First-principles data

Crystal	Space group	Case	Functional	Remark	Magnetic moment per atom [μB/atom]	measured
CoFe$_{3}$NiPt	P3m1	-	revPBE	-	1.74	-
CrO$_{4}$Ta(1 0 0)	Cmmm	6.5 Å thick	vdW-DF-C09	-	0.45	-
HfMo$_{2}$O$_{8}$Ti	Pmmm	-	PBE	-	0.33	-
Co$_{6}$Pd(1 0 0)	C2/m	12.6 Å thick	PBE	-	1.57	-
FeNi(1 0 0)	C2/m	4.1 Å thick	r2SCAN	-	1.84	-
Co$_{2}$Rh$_{3}$Ru$_{7}$	P$\bar{6}$2m	-	PBE	-	0.09	-
NiAs-type CrTe	-	-	PBEsol	-	1.71	saturation moment per atom 1.25 μB
Fe3Ni	Cmmm	(010) surface, 3.9 Å film	PBEsol	doubtful	2.24	-